First-principles data

| Crystal | Symmetry | Functional | Result |
|---|---|---|---|
| cubic NiMgLa4 | F-43m | DFT-r2SCAN | states at the Fermi level per eV per atom of its element (La 5d) 1.05; states at the Fermi level per eV per atom of its element (La 4f) 0.096; states at the Fermi level per eV per atom of its element (Ni 3d) 0.35 |
| tetragonal Pt2Pd3 | I4/mmm | DFT-r2SCAN | states at the Fermi level per eV per atom of its element (Pd 4d) 1.36; states at the Fermi level per eV per atom of its element (Pt 5d) 1.45 |
| orthorhombic In5Sr6 | Immm | DFT-r2SCAN | states at the Fermi level per eV per atom of its element (Sr 4d) 0.33; states at the Fermi level per eV per atom of its element (In 5s) 0.023; states at the Fermi level per eV per atom of its element (In 5p) 0.55 |
| tetragonal Ba6Sb3O2 | I4/mmm | r²SCAN+rVV10 | states at the Fermi level per eV per atom of its element (Ba 5d) 0.18; states at the Fermi level per eV per atom of its element (Sb 5s) 0.003; states at the Fermi level per eV per atom of its element (Sb 5p) 1.58; states at the Fermi level per eV per atom of its element (O 2p) 0.055 |